Within DFT-r2SCAN, CdSe:Br (wurtzite, P63mc) with Br_Se on 6.25% of the Se sublattice, 1.1×10²¹ cm⁻³ (neutral dopants periodically arranged on sites of 3m symmetry, undoped lattice constants from r2SCAN+rVV10) (remark: not checked against measurements) is found to have a ⟨d$_{NN}$⟩ around Br of 2.849 Å, a minimum nearest-neighbor bond length d$_{min}$ of Br of 2.839 Å, a longest bond distance from Br to its first coordination shell of 2.879 Å, a displacement of the Br atom from its ideal lattice site of 0.04 Å and an average nearest-neighbor distance of the replaced atom in the undoped crystal of 2.642 Å.